Simulation summary

1. hexagonal ordered WS1.5Se0.5 (P-6m2), ordered, space group P-6m2, 20% unlike pairs: LDA calculated band gap Eg 0.50 eV
2. Al2NP (P-4m2): r2SCAN+rVV10 calculated band gap Eg 0.00 eV
3. PbZn3Se2Te2 (Cm), +2.4% biaxial strain in the (010) plane: HSE06@PBE calculated band gap Eg 1.52 eV
4. TaV3O8 (Amm2): PBEsol calculated band gap Eg 0.00 eV
5. trigonal TaAl4C4 (P-3m1): LAK calculated band gap Eg 0.00 eV
6. monoclinic ordered NbAs0.25P0.75 (C2), uniaxial strain ∥ [010]: +2.4%: PBE calculated band gap Eg 0.00 eV
7. nitratine (NaNO3) (R-3c), pressure: 1.5 GPa: HSE06@PBE calculated band gap Eg 5.16 eV
8. NbMo3S8 (Pmm2), +2.4% biaxial strain in the (010) plane: LDA calculated band gap Eg 0.00 eV